Simulation summary

Within LDA, GeSeTe [Immm] is found to have a V/N of 28.4 A^3/atom.
Within GGA-PBEsol, V2SiAs2S2 [No. 187] is found to have a V/N of 17.3 A^3/atom.
Within GGA-PBEsol, BiSnIn [No. 107] is found to have a V/N of 27.6 A^3/atom.
CoRu8 [I4/mmm] was studied in GGA-PBEsol, where its V/N equals 13.0 A^3/atom.